Within transition-state theory on r2SCAN+rVV10 (no better than guessing on published processes), the initial uptake of MoO2Cl2 after the inhibitor (dimethylamino)trimethylsilane (100 Pa; a layer with a one-molecule gap in each cell wherever it stays) on bare Mo(110) versus 4H-SiC(0001), with one H on each top Si atom (precursor partial pressure 10 Pa) (remark: this method missed its lab check on sticking probabilities; first steps on ideal surfaces, not a film's selectivity; the limits are for a further step that takes 1 s or no time; this approach missed its lab check on selectivity; uptake on Mo(110) may be too high) is found to have a lower limit of log10 of the uptake rate on Mo(110) over that on H-terminated SiC (400 °C) of 11.3, a lower limit of log10 of the uptake rate on Mo(110) over that on H-terminated SiC (550 °C) of 10.1, a upper limit of log10 of the uptake rate on Mo(110) over that on H-terminated SiC (400 °C) of 12.4 and a upper limit of log10 of the uptake rate on Mo(110) over that on H-terminated SiC (550 °C) of 13.2.